First-principles data

compound  case  functional  principal ¹⁴N hyperfine value (smallest in size) [MHz]  principal ¹⁴N hyperfine value (middle in size) [MHz]  principal ¹⁴N hyperfine value (largest in size) [MHz]  core-polarization part of the isotropic ¹⁴N hyperfine coupling [MHz]
β-silicon nitride  magnesium incorporated on the silicon sublattice (MgSi), charge -1, spin 1/2, about Cs symmetry, nucleus: N with 3 Si at 1.72 to 1.74 Å, 2.76 Å from the atom with the most spin, mean of 2 alike  HSE  -0.46  -0.47  3.41  -1.09